First-principles data

formula & space group & theory & ρ(300 K) [micro-ohm cm] \\
\hline
Ni3CdInS2 & R-3m, No. 166 & DFT-PBEsol & 22 \\
K3H & P-3m1, No. 164 & DFT (r2SCAN) & 8 \\
LiThSb & I4/mmm & DFT-PBEsol & 33 \\
Ta2N3 & P-4m2, No. 115 & DFT (r2SCAN) & 63 \\
LiNi3Al4 & P4/mmm & DFT (r2SCAN) & 10 \\
YZnGa & P63mc & DFT (r2SCAN) & 20 \\
strontium digermanide & P-3m1, No. 164 & DFT-PBEsol & 47 \\
Re2Zn & P63/mmc, No. 194 & DFT-PBEsol & 16 \\
Lu3NiZn3Ge2 & P-62m, No. 189 & DFT (r2SCAN) & 48 \\
Sr2N & P-3m1 & DFT (r2SCAN) & 8 \\
Li5TiB4 & R-3m, No. 166 & DFT (r2SCAN) & 11 \\
YbCoSi3 & I4mm & DFT (r2SCAN) & 18 \\